First-principles data

| formula | space group | method | lowest zone-center optical phonon frequency (negative if imaginary) [cm-1] |
|---|---|---|---|
| cesium nickel bromide Cs2NiBr5 | I4mm | r2SCAN | 32.79 |
| La3Y3In3Mg2Al | Imm2 | PBEsol | 35.32 |